{"compound": "InZr2N", "space_group": "Cmcm", "method": "r2SCAN meta-GGA", "Bader partial charge averaged over Zr sites [e]": 1.40, "Bader partial charge averaged over In sites [e]": -0.83, "Bader partial charge averaged over N sites [e]": -1.96}
{"compound": "RuSe2", "space_group": "Pa-3", "method": "r2SCAN meta-GGA", "Bader partial charge averaged over Ru sites [e]": 0.41, "Bader partial charge averaged over Se sites [e]": -0.20}
{"compound": "InCuHf4N2", "space_group": "P-6m2", "method": "r2SCAN meta-GGA", "Bader partial charge averaged over Hf sites [e]": 1.56, "Bader partial charge averaged over Cu sites [e]": -1.33, "Bader partial charge averaged over In sites [e]": -0.90, "Bader partial charge averaged over N sites [e]": -2.00}
{"compound": "Ga4AgY5", "space_group": "P4/mmm", "method": "r2SCAN meta-GGA", "Bader partial charge averaged over Y sites [e]": 1.48, "Bader partial charge averaged over Ag sites [e]": -1.46, "Bader partial charge averaged over Ga sites [e]": -1.48}
{"compound": "Al2RhTa3C", "space_group": "Fd-3m", "method": "r2SCAN meta-GGA", "Bader partial charge averaged over Ta sites [e]": 1.06, "Bader partial charge averaged over Rh sites [e]": -3.57, "Bader partial charge averaged over Al sites [e]": 1.27, "Bader partial charge averaged over C sites [e]": -2.13}
{"compound": "Zn4Zr3Sc", "space_group": "P4/mmm", "method": "r2SCAN meta-GGA", "Bader partial charge averaged over Sc sites [e]": 1.43, "Bader partial charge averaged over Zr sites [e]": 1.09, "Bader partial charge averaged over Zn sites [e]": -1.18}
{"compound": "AmRaO3", "space_group": "R-3c", "method": "r2SCAN meta-GGA", "Bader partial charge averaged over Ra sites [e]": 1.61, "Bader partial charge averaged over Am sites [e]": 2.27, "Bader partial charge averaged over O sites [e]": -1.29}
{"compound": "H5IO6", "space_group": "P2_1/c", "method": "r2SCAN+rVV10", "Bader partial charge averaged over H sites [e]": 0.66, "Bader partial charge averaged over I sites [e]": 3.69, "Bader partial charge averaged over O sites [e]": -1.16}
{"compound": "RuVNb2", "space_group": "P4/mmm", "method": "r2SCAN meta-GGA", "Bader partial charge averaged over Nb sites [e]": 0.58, "Bader partial charge averaged over V sites [e]": 0.34, "Bader partial charge averaged over Ru sites [e]": -1.49}
{"compound": "VFeTe3", "space_group": "P2_1/m", "method": "r2SCAN+rVV10", "Bader partial charge averaged over Fe sites [e]": 0.47, "Bader partial charge averaged over V sites [e]": 1.12, "Bader partial charge averaged over Te sites [e]": -0.53}
{"compound": "MnTl2Cl4", "space_group": "P2_1/m", "method": "r2SCAN+U+rVV10", "Bader partial charge averaged over Tl sites [e]": 0.77, "Bader partial charge averaged over Mn sites [e]": 1.37, "Bader partial charge averaged over Cl sites [e]": -0.73}
{"compound": "RhTlKF6", "space_group": "P312", "method": "r2SCAN meta-GGA", "Bader partial charge averaged over K sites [e]": 0.92, "Bader partial charge averaged over Tl sites [e]": 1.08, "Bader partial charge averaged over Rh sites [e]": 1.87, "Bader partial charge averaged over F sites [e]": -0.65}
{"compound": "Tl3MnCl5", "space_group": "I4/mcm", "method": "r2SCAN+U+rVV10", "Bader partial charge averaged over Tl sites [e]": 0.75, "Bader partial charge averaged over Mn sites [e]": 1.39, "Bader partial charge averaged over Cl sites [e]": -0.73}
{"compound": "TlCdPr", "space_group": "P6_3/mmc", "method": "r2SCAN meta-GGA", "Bader partial charge averaged over Pr sites [e]": 1.36, "Bader partial charge averaged over Cd sites [e]": -0.35, "Bader partial charge averaged over Tl sites [e]": -1.01}
{"compound": "Pa2TlLi3Se6", "space_group": "C2/m", "method": "r2SCAN+rVV10", "Bader partial charge averaged over Li sites [e]": 0.91, "Bader partial charge averaged over Tl sites [e]": 0.49, "Bader partial charge averaged over Pa sites [e]": 2.08, "Bader partial charge averaged over Se sites [e]": -1.23}
{"compound": "Mn2TlLiCl6", "space_group": "C2/c", "method": "r2SCAN+U+rVV10", "Bader partial charge averaged over Li sites [e]": 0.90, "Bader partial charge averaged over Tl sites [e]": 0.76, "Bader partial charge averaged over Mn sites [e]": 1.43, "Bader partial charge averaged over Cl sites [e]": -0.75}
{"compound": "RbTlCu2Se2", "space_group": "Cmcm", "method": "r2SCAN+rVV10", "Bader partial charge averaged over Rb sites [e]": 0.79, "Bader partial charge averaged over Tl sites [e]": 0.46, "Bader partial charge averaged over Cu sites [e]": 0.19, "Bader partial charge averaged over Se sites [e]": -0.81}
{"compound": "CoMnCr2", "space_group": "P4mm", "method": "r2SCAN meta-GGA", "Bader partial charge averaged over Cr sites [e]": 0.23, "Bader partial charge averaged over Mn sites [e]": 0.19, "Bader partial charge averaged over Co sites [e]": -0.66}
{"compound": "Li4SBr2", "space_group": "P4_122", "method": "r2SCAN meta-GGA", "Bader partial charge averaged over Li sites [e]": 0.90, "Bader partial charge averaged over S sites [e]": -1.74, "Bader partial charge averaged over Br sites [e]": -0.92}
{"compound": "Ni2La2SbP", "space_group": "P-6m2", "method": "r2SCAN meta-GGA", "Bader partial charge averaged over La sites [e]": 1.55, "Bader partial charge averaged over Ni sites [e]": -0.47, "Bader partial charge averaged over Sb sites [e]": -0.85, "Bader partial charge averaged over P sites [e]": -1.32}
{"compound": "FeCuI2Br2", "space_group": "P1", "method": "r2SCAN+U+rVV10", "Bader partial charge averaged over Cu sites [e]": 0.52, "Bader partial charge averaged over Fe sites [e]": 1.24, "Bader partial charge averaged over I sites [e]": -0.36, "Bader partial charge averaged over Br sites [e]": -0.52}
{"compound": "KLuSe2O8", "space_group": "R-3", "method": "r2SCAN meta-GGA", "Bader partial charge averaged over K sites [e]": 0.91, "Bader partial charge averaged over Lu sites [e]": 2.33, "Bader partial charge averaged over Se sites [e]": 3.00, "Bader partial charge averaged over O sites [e]": -1.15}
{"compound": "In5ZnMg4", "space_group": "P4/mmm", "method": "r2SCAN meta-GGA", "Bader partial charge averaged over Mg sites [e]": 1.41, "Bader partial charge averaged over Zn sites [e]": -0.06, "Bader partial charge averaged over In sites [e]": -1.12}
{"compound": "Na3NbO4 (sodium orthoniobate)", "space_group": "C2/m", "method": "r2SCAN meta-GGA", "Bader partial charge averaged over Na sites [e]": 0.87, "Bader partial charge averaged over Nb sites [e]": 2.78, "Bader partial charge averaged over O sites [e]": -1.35}
{"compound": "Bi2Y5Sb2", "space_group": "Cmce", "method": "r2SCAN+rVV10", "Bader partial charge averaged over Y sites [e]": 1.52, "Bader partial charge averaged over Bi sites [e]": -1.87, "Bader partial charge averaged over Sb sites [e]": -1.92}
{"compound": "GaNaS2", "space_group": "I-42d", "method": "r2SCAN meta-GGA", "Bader partial charge averaged over Na sites [e]": 0.87, "Bader partial charge averaged over Ga sites [e]": 1.34, "Bader partial charge averaged over S sites [e]": -1.10}
{"compound": "TeS2O8", "space_group": "C2/m", "method": "r2SCAN+rVV10", "Bader partial charge averaged over Te sites [e]": 2.48, "Bader partial charge averaged over S sites [e]": 4.00, "Bader partial charge averaged over O sites [e]": -1.31}
{"compound": "Hf3In2S6", "space_group": "C2/m", "method": "r2SCAN meta-GGA", "Bader partial charge averaged over In sites [e]": 0.49, "Bader partial charge averaged over Hf sites [e]": 2.13, "Bader partial charge averaged over S sites [e]": -1.23}
{"compound": "BaAuS6", "space_group": "P-1", "method": "r2SCAN+rVV10", "Bader partial charge averaged over Ba sites [e]": 1.50, "Bader partial charge averaged over Au sites [e]": 0.34, "Bader partial charge averaged over S sites [e]": -0.31}
{"compound": "ZnV", "space_group": "P4/mmm", "method": "r2SCAN meta-GGA", "Bader partial charge averaged over V sites [e]": 0.59, "Bader partial charge averaged over Zn sites [e]": -0.59}
{"compound": "GaSnTaO6", "space_group": "P-31c", "method": "r2SCAN meta-GGA", "Bader partial charge averaged over Ga sites [e]": 2.02, "Bader partial charge averaged over Sn sites [e]": 2.65, "Bader partial charge averaged over Ta sites [e]": 3.04, "Bader partial charge averaged over O sites [e]": -1.29}
{"compound": "HfRhAu2", "space_group": "Cmcm", "method": "r2SCAN meta-GGA", "Bader partial charge averaged over Hf sites [e]": 1.89, "Bader partial charge averaged over Rh sites [e]": -0.58, "Bader partial charge averaged over Au sites [e]": -0.66}